Formula & System & Method & Remark & Result \\
\hline
gaseous Cu(nacnac)(CNMe) & name: (N,N'-dimethyl-2,4-pentanediiminato)(methyl isocyanide)copper & G0W0@ωB97X-D3(BJ)//ωB97X-D3(BJ) & not checked against measurements & binding energy of occupied level 13 (counted from the highest, with levels of like energy grouped) 13.0 eV; binding energy of occupied level 14 (counted from the highest, with levels of like energy grouped) 13.1 eV; binding energy of occupied level 15 (counted from the highest, with levels of like energy grouped) 13.3 eV; binding energy of occupied level 16 (counted from the highest, with levels of like energy grouped) 13.4 eV; binding energy of occupied level 17 (counted from the highest, with levels of like energy grouped) 13.8 eV; binding energy of occupied level 18 (counted from the highest, with levels of like energy grouped) 14.0 eV \\
gaseous MoO2 & name: molybdenum dioxide & G0W0@ωB97X-D3(BJ)//ωB97X-D3(BJ) & not checked against measurements & binding energy of occupied level 13 (counted from the highest, with levels of like energy grouped) 27.6 eV; binding energy of occupied level 14 (counted from the highest, with levels of like energy grouped) 28.0 eV \\